Q: What does r²SCAN give for Mn-doped Σ9 (114)[1-10] symmetric tilt grain boundary in bcc Mo (one solute atom per 0.84 nm²) (remark: not checked against measurements)?
A: The solute segregation energy at the as-cleaved fracture surface, no redistribution to more stable sites, relative to a substitutional site in bulk Mo (negative means attraction to the surface) is -1.09 eV.